{"formula": "N adatom on Rh(110)", "case": "1.6 N/nm², most stable site", "xc": "r2SCAN+rVV10 on rescaled rev-vdW-DF2 geometries", "remark": "the same calculation in rev-vdW-DF2 missed its lab check on pure metals", "adsorption energy (N taken from gaseous NH3 minus 3/2 H2, negative if exothermic) [eV]": 0.68}